Computed values

- TiNbGe (I4/mmm), Sn substitutional on Nb, 1/10 substitution: DFT (PBEsol) energy of substitution 1.49 eV